Formula  Symmetry  System  Functional  Remark  Result
monoclinic zirconium(IV) oxide  P2_1/c, no. 14  Ta–Cl complex (Ta_Zr–Cl_O), charge +1, spin 1/2, on the O site with 3 Zr at a mean 2.09 Å, about C1 symmetry, nucleus: Cl with 1 Ta at 2.37 Å, 2 Zr at 2.45 to 2.61 Å and 3 O at 2.63 to 2.71 Å, part of the defect, 2.37 Å from the atom with the most spin  r2SCAN on HSE06 geometries  -  quadrupole coupling eQVzz/h of ³⁵Cl -13.0 MHz; net spin on the atom (in its Voronoi cell) 0.027 electrons
alpha-Al2O3  R-3c  Cl on O's site next to Si on Al's site, charge -1, spin 1/2, about C1 symmetry, nucleus: Cl with 3 Al at 2.13 to 2.22 Å, part of the defect, 2.71 Å from the atom with the most spin  DD-PBE0 on HSE06 geometries  the sign means little, as η is near 1  quadrupole coupling eQVzz/h of ³⁵Cl 16.2 MHz